[r²SCAN] B6 Ir8 Ni13 Si2 (space group Fm-3m, No. 225): largest atom-resolved magnetic moment = 1.07 μB, magnetisation μ_0M = 0.17 T, magnitude of the spin polarization at the Fermi level = 25 %
[RPBE] Pt4Cu2ZnAl (space group Cmmm): DFT-RPBE adsorption energy E_ads of H = -0.49 eV, *OH adsorption energy ΔE from RPBE = -0.02 eV, RPBE adsorption energy of H relative to that of OH = -0.47 eV
[r²SCAN] Li4MgO3 (space group R-3m), (0001) surface: surface energy per unit area = 0.6 J m⁻²
[r²SCAN] Ca2 Ir1 O6 Ta1 (space group P21/c, No. 14), neutral vacant oxygen site: vacancy-induced change in total magnetic moment = 0.00 μB